Simulation summary

| Formula | Symmetry | Method | Result |
|---|---|---|---|
| Ti2AuN | R-3m | DFT-r2SCAN | Ti–N nearest-neighbor distance 2.08 Å; Ti–Au nearest-neighbor distance 2.84 Å |
| monoclinic CaTiGe2O7 | C2 | GW (G0W0@r²SCAN) | calculated band gap E_g 5.70 eV |
| Ta3Ga7 | C2/m | DFT-r2SCAN | optical absorption per unit volume of a small spherical particle in water between 400 and 700 nm 11 μm²/μm³; optical absorption per unit volume of a small spherical particle in water between 700 and 1350 nm 4.3 μm²/μm³ |
| hexagonal Hf6IrSb2 | P-62m | DFT-r2SCAN | density of states at the Fermi energy including spin-orbit interaction 0.50 per eV per atom |
| half-Heusler TiPtSn | - | DFT-r2SCAN | mean Bader atomic volume of titanium 11.1 Å³; mean Bader atomic volume of platinum 26.7 Å³; mean Bader atomic volume of tin 21.4 Å³ |
| tetragonal Fe7Ir | P4/mmm | DFT-r2SCAN | reflectivity for light of wavelength 450 nm 50 %; reflectivity for light of wavelength 550 nm 55 %; reflectivity for light of wavelength 633 nm 57 %; reflectivity for light of wavelength 650 nm 57 % |
| BaIr2Ga2 | Fddd | DFT-r2SCAN | mean Bader atomic volume of barium 25.4 Å³; mean Bader atomic volume of iridium 25.1 Å³; mean Bader atomic volume of gallium 16.1 Å³ |
| rhombohedral RbBi(SO4)2 | R-3 | r²SCAN shifted to the HSE06 gap + SOC | threshold energy for direct absorption of 1 per micrometer 4.73 eV; calculated offset of the absorption onset above the band gap 0.07 eV; threshold energy for direct absorption of 10 per micrometer 4.73 eV; α_direct at λ = 589 nm 0.00 per μm; maximum theoretical PV efficiency for a 0.5-micrometer-thick absorber (direct absorption only) 0.0 % |
| orthorhombic SmAsS | Pnma | DFT-r2SCAN | V_zz at the As nucleus -30.8 ×10²¹ V/m²; electric field gradient asymmetry η at the arsenic nucleus 0.21; unsigned quadrupole coupling constant (QCC) of As 231 MHz; highest nuclear quadrupole resonance frequency of arsenic 117 MHz; V_zz at the S nucleus -2.51 ×10²¹ V/m²; electric field gradient asymmetry η at the sulfur nucleus 0.19 |
| C13H17NO2S | P-1 | r²SCAN+rVV10 | electron effective mass at 14° from the a axis 5.9 m_e; electron mass 11° off the [111] direction 18 m_e |
| tetragonal HfZr2Ru5Si2 | P4/mbm | DFT-r2SCAN | number of electrons in occupied 5d states per Hf atom 2.8; centre of gravity of the occupied Hf 5d states with respect to the Fermi energy -2.63 eV; number of electrons in occupied 4d states per Zr atom 2.8; centre of gravity of the occupied Zr 4d states with respect to the Fermi energy -2.62 eV; number of electrons in occupied 4d states per Ru atom 7.4; centre of gravity of the occupied Ru 4d states with respect to the Fermi energy -2.78 eV |
| Ni3Sn-type CrCo3 | - | DFT-r2SCAN | volume per atom 11.1 Å³/atom |